Simulation summary

crystal & symmetry & system & functional & result & measured \\
\hline
Rh2O3(II)-type aluminium oxide & - & P_Al, sublattice concentration 1/16 & DFT (PBEsol) & theoretical widest gap near the Fermi level 3.475 eV; theoretical gap between filled and empty levels 3.475 eV & undoped Al2O3 (α (sapphire), R-3c): band gap 8.8 eV \\
Co7 Mn1 & Fm-3m & neutral C_i, 32-atom supercell, Co-rich conditions & r2SCAN+rVV10 & defect formation energy 1.14 eV & - \\